DFT results

The (111) surface of CaSr3 in Pm-3m (3.4 Å film) was studied in SevenNet-l3i5 (machine-learned potential), where its surface energy γ equals 0.2 J m-2.
Within DFT (r2SCAN), an atomically thin sheet of tetragonal SnCuO₂ in P4mm (2 layers thick) (remark: doubtful) is found to have a Fermi-level density of states of 0.239 states/eV per atom.